crystal & symmetry & functional & magnetic moment [μB/atom] \\
\hline
GaCl₂F & No. 71 & r²SCAN+rVV10 & 0.00 \\
BeAl₄B₇ & No. 187 & r²SCAN & 0.00 \\
hexagonal MoP & - & r²SCAN & 0.00 \\
AgCdAlTe₃ & No. 20 & r²SCAN & 0.00 \\